Simulation summary

Si–N bond cleavage in the silicon nitride cluster model Si(NH2)F2-NHSiH3 by HF with HCl in aqueous solution (associative route in 1 M pre-associated etchant with 3 extra explicit solvent waters) was studied in ωB97M-V/SMD//B3LYP-D4 (remark: this method missed its lab check; probably overstates the barrier, as another protonated group would leave first; ωB97M-V's Si-N barriers are far below those from measured etch rates), where its gas-phase electronic energy component of the Gibbs free energy of activation at 25 °C equals 88.7 kJ mol⁻¹, its implicit-solvent correction to the activation free energy at 25 °C equals -12.8 kJ mol⁻¹, its zero-point energy contribution to the Gibbs free energy of activation at 25 °C equals -11.7 kJ mol⁻¹, its thermal enthalpy component of the free energy barrier at 25 °C equals 0.9 kJ mol⁻¹ and its entropic contribution (−TΔS‡) to the Gibbs free energy of activation at 25 °C equals -4.0 kJ mol⁻¹. Within HSE06 hybrid DFT, the Ta_{Hf} defect in ordered Hf0.5Zr0.5O2 [Pc] (spin magnetic moments of 0 and 1 μB in charge states +1 and 0, respectively) (remark: such barriers missed their lab check, and real ones can be far lower) is found to have a Marcus-theory energy barrier to electron capture, initial charge +1 of 0.00 eV. Within HSE06 hybrid DFT, interstitial H near the interface of Al2O3 on In-terminated InP(001) (6.1 Å into the InP from interface 2, the lower cation-terminated (001) face of InP against Al2O3, bonded to 1 P at charge +1, bonded to 1 In at charge -1) (remark: one site in one model; its depth differs with its charge; this method missed its lab check) is found to have a U_eff = E(q+1) + E(q−1) − 2E(q) at q = 0 of -0.44 eV. Within HSE06 hybrid DFT, the Gd_{Al} defect in cubic AlP is found to have a distance between Gd and its nearest neighbor P in the +2 charge state of 2.73 angstrom, a distance of the Gd atom from the lattice site, charge +2 of 0.94 angstrom, a distance between Gd and its nearest neighbor P in the +1 charge state of 2.66 angstrom, a distance of the Gd atom from the lattice site, charge +1 of 0.61 angstrom, a distance between Gd and its nearest neighbor P in the 0 charge state of 2.62 angstrom and a distance of the Gd atom from the lattice site, charge 0 of 0.18 angstrom. The Cu_{i}-S_{O} associate in m-HfO2 (charge +2, spin 1/2, on the O site with 3 Hf at a mean 2.08 Å, about C1 symmetry, nucleus: Hf with 7 O at 2.06 to 2.21 Å and 1 Cu at 2.61 Å, 2.61 Å from the atom with the most spin) was studied in PBEsol on HSE06 geometries (remark: hardly checked against measurements for such a metal; the isotropic part lacks core polarization), where its Hf-177 isotropic HFCC equals -4.29 MHz and its ¹⁷⁷Hf anisotropic hyperfine parameter b (A∥ = a + 2b) equals -0.17 MHz. Within r2SCAN meta-GGA, a Zn atom (bonded to 4 O at 1.95 to 2.03 Å) in amorphous Ga-Zn oxide (Ga:Zn = 1:1) (defect-free, quenched sample 5) (remark: such values missed their lab check; a learned potential made the glass) is found to have a ⁶⁷Zn NQCC (C_Q) of 20.5 MHz and a quadrupole asymmetry parameter η of 0.68. The band of the symmetric C-H stretch of CH3 bonded to Ga (one mode per cell) at the reacting site before the step AlMe2* → AlMe* + Me* (earlier: AlMe3 monomer dissociates at its bond to Me) on bare a-InGaZnO4 (slab model with a cell area of 1.2 nm²) was studied in DFT (PBEsol) (remark: one small patch, and a learned potential made the glass), where its d_avg of the bonds involved in the stretching mode equals 1.101 angstrom. The Sn_{Se} defect in antimonselite (Sb2Se3) (4c site, 3-fold coordinated by antimony, average site–Sb distance 2.87 Å) was studied in r2SCAN+rVV10 with HSE06 band edges (remark: a further charge may be stable; a lower state may be missing), where its lowest thermodynamically stable charge state equals -2 e. The Zn_{In} defect in bixbyite In2O3 (In site with O coordination number 6 and average bond distance 2.19 Å, supercell moment 1 μB for charge 0, 0 μB for charge -1, metastable atomic arrangement for charge 0) was studied in HISS (remark: the same atoms are lower as another defect; the carrier changes its orbital on the way; the host also self-traps holes; such barriers missed their lab check, and real ones can be far lower), where its Marcus activation energy for hole capture by the defect in charge state -1 equals 0.00 eV. A Nb atom (bonded to 5 Cl, and to O of the surface) of intact adsorbed NbCl5 on Ir(111)-(2×2)-O (θ = 1/4, fcc sites) (coverage 0.98 × 10¹⁴ cm⁻²) was studied in r2SCAN ΔSCF on r2SCAN+rVV10 geometries (remark: not checked against measurements; partly dissociated, with a bond stretched by over 18%; at best metastable, as a reacted form is lower; a bond of the surface opens; less sure for a transition metal in a compound), where its E_B(Nb 3d5/2) + Φ(adsorbate-free surface) − E_B(Nb 3d5/2 of Nb bonded to 5 Cl in gas-phase NbCl5) equals -3.54 eV, its Nb 3d5/2 binding-energy shift excluding final-state relaxation, with the pre-adsorption surface work function added (reference: Nb bonded to 5 Cl in gas-phase NbCl5) equals -1.08 eV and its final-state (FS) term of the Nb 3d5/2 CLS (ref. Nb bound to 5 Cl in NbCl5 gas, adsorbate-free surface WF added) equals -2.46 eV. Within r2SCAN meta-GGA, an O atom (bonded to 4 Zn at 1.90 to 2.01 Å) in amorphous Ga-Zn oxide (Ga:Zn = 1:2) (defect-free, quenched sample 5) (remark: such values missed their lab check; a learned potential made the glass) is found to have a C_Q(¹⁷O) of -1.29 MHz and a quadrupole asymmetry parameter η of 0.39. An In atom (bonded to 4 O; 3.92 Å from the defect) at an O vacancy holding one H (charge +1; as H on metal; the missing O was bonded to 4 In; nearest metals In at 2.0 Å, In at 2.3 Å, In at 2.5 Å, In at 2.9 Å and Zn at 3.4 Å) in amorphous oxide of In and Zn in the atomic ratio 5:1 was studied in HSE06 on r2SCAN geometries (remark: such values missed their lab check, which had only other elements; a learned potential made the glass), where its ¹¹⁵In quadrupole coupling C_Q (eQV_zz/h) equals 379 MHz.